Calculated properties

crystal & symmetry & case & theory & remark & result \\
\hline
LiNO3 & R-3c & +0.5% uniaxial strain along [1-100] & PBEsol & - & strain energy per atom -0.002 meV atom⁻¹; uniaxial stress (+ tensile, − compressive) 0.457 GPa \\
AuRhSe2 & P63/mmc & +4.5% shear strain between [0001] and [11-20] & r²SCAN & - & strain energy per atom 1.745 meV atom⁻¹; shear stress 0.565 GPa \\
FeIr$_4$In$_3$ & P4/mmm, No. 123 & -2.4% isotropic strain within the (001) plane & MACE-MPA-0 (machine-learned potential) & - & strain energy per atom 5.212 meV atom⁻¹; average in-plane stress (tensile positive) -2.510 GPa \\
CaAg$_6$Ge$_2$ & P4/mmm, No. 123 & -2% isotropic strain within the (001) plane & r²SCAN & doubtful & strain energy per atom 4.213 meV atom⁻¹ \\
stannite Cu$_2$CdSnS$_4$ & I$\bar{4}$2m, No. 121 & ε_[100] = +0.5%, uniaxial & r²SCAN & - & strain energy per atom 0.055 meV atom⁻¹; uniaxial stress (+ tensile, − compressive) 0.206 GPa \\
Y6In3O2 & I4/mmm & +0.8% biaxial strain in the (001) plane & MACE-MPA-0 (machine-learned potential) & - & strain energy per atom 1.132 meV atom⁻¹; average in-plane stress (tensile positive) 0.906 GPa \\
Ni$_4$Pt$_4$Cu & I4/mmm, No. 139 & -3% isotropic strain within the (110) plane & MACE-MPA-0 (machine-learned potential) & - & strain energy per atom 18.69 meV atom⁻¹; average in-plane stress (tensile positive) -7.994 GPa \\
K$_2$Li$_2$SrP$_2$ & R$\bar{3}$m, No. 166 & -2% isotropic strain within the (0001) plane & PBEsol & - & strain energy per atom 4.522 meV atom⁻¹; average in-plane stress (tensile positive) -1.216 GPa \\
Rb$_2$LiCdF$_6$ & Fm$\bar{3}$m, No. 225 & +0.5% isotropic strain within the (001) plane & PET-MAD-S 1.6 (machine-learned potential) & - & strain energy per atom 0.114 meV atom⁻¹; average in-plane stress (tensile positive) 0.268 GPa \\
Na$_2$TlNbO$_4$ & I$\bar{4}$2m, No. 121 & +1% isotropic strain within the (110) plane & MACE-MPA-0+D3(BJ) (machine-learned potential) & - & strain energy per atom 0.331 meV atom⁻¹; average in-plane stress (tensile positive) 0.311 GPa \\
X2-Sc2SiO5 & C2/c & +0.75% biaxial strain in the (001) plane & PBEsol & - & strain energy per atom 0.957 meV atom⁻¹; average in-plane stress (tensile positive) 1.821 GPa \\
Fe3Pt12Al & P4/mmm & +2.25% biaxial strain in the (001) plane & MACE-MPA-0 (machine-learned potential) & - & strain energy per atom 12.37 meV atom⁻¹; average in-plane stress (tensile positive) 5.503 GPa \\
YScCu$_2$O$_4$ & P$\bar{3}$m1, No. 164 & (0001)-plane biaxial strain: -3.6%, cell clamped out of plane & SevenNet-l3i5 (machine-learned potential) & - & strain energy per atom 26.95 meV atom⁻¹; average in-plane stress (tensile positive) -9.002 GPa \\
Ti$_3$Fe$_4$Ga & P4/mmm, No. 123 & (001)-plane biaxial strain: +4.5%, cell clamped out of plane & PBEsol & - & strain energy per atom 67.23 meV atom⁻¹; average in-plane stress (tensile positive) 18.24 GPa \\
Sr$_3$Al$_3$Si$_2$SbO$_{14}$ & P321, No. 150 & (0001)-plane biaxial strain: +1.5%, cell clamped out of plane & r²SCAN & - & strain energy per atom 3.813 meV atom⁻¹; average in-plane stress (tensile positive) 3.490 GPa \\
Sn$_3$Zr$_2$SSe$_9$ & P3m1, No. 156 & ε_[11$\bar{2}$0] = +1.5%, uniaxial & rev-vdW-DF2 & - & strain energy per atom 1.628 meV atom⁻¹; uniaxial stress (+ tensile, − compressive) 1.374 GPa \\
tetragonal GeO$_2$ & - & +1% axial strain along [100] at fixed cross-section & PET-OMat-S (machine-learned potential) & - & strain energy per atom 0.690 meV atom⁻¹; uniaxial stress (+ tensile, − compressive) 2.406 GPa \\
TiZnAl & P6$_3$/mmc, No. 194 & ε_[1$\bar{1}$00] = -1%, uniaxial & r²SCAN & - & strain energy per atom 1.004 meV atom⁻¹; uniaxial stress (+ tensile, − compressive) -2.163 GPa \\
ReSTe & F$\bar{4}$3m, No. 216 & +2% isotropic strain within the (111) plane & r²SCAN & - & strain energy per atom 8.590 meV atom⁻¹; average in-plane stress (tensile positive) 2.967 GPa \\
ScGaAl$_2$O$_6$ & P$\bar{3}$m1, No. 164 & ε_[0001] = -3%, uniaxial & PBEsol & - & strain energy per atom 7.974 meV atom⁻¹; uniaxial stress (+ tensile, − compressive) -8.212 GPa \\
PbTe & P6$_3$/mmc, No. 194 & +2% axial strain along [0001] at fixed cross-section & LDA & - & strain energy per atom 3.512 meV atom⁻¹; uniaxial stress (+ tensile, − compressive) 1.651 GPa \\
ordered PbS$_{0.2}$Se$_{0.8}$ & C2/m, No. 12 & -1% isotropic strain within the (001) plane & PET-MAD-S 1.6 (machine-learned potential) & - & strain energy per atom 1.507 meV atom⁻¹; average in-plane stress (tensile positive) -0.840 GPa \\
SrSnO$_3$ & Imma, No. 74 & ε_[010] = +2.4%, uniaxial & PBEsol+D3(BJ) & - & strain energy per atom 4.918 meV atom⁻¹; uniaxial stress (+ tensile, − compressive) 4.832 GPa \\
La$_2$InO$_2$ & I4/mmm, No. 139 & +0.8% isotropic strain within the (001) plane & r²SCAN & - & strain energy per atom 1.627 meV atom⁻¹; average in-plane stress (tensile positive) 0.543 GPa \\